[HISS] Y2TiNbGe2 [P-4m2, No. 115]: calculated E_gap = 0.0 eV
[WC] L10 VPt, ε_biax = +2% in the (001) plane, all other strains zero (remark: without LO-TO splitting): maximum zone-center phonon frequency (no LO-TO splitting) = 215 1/cm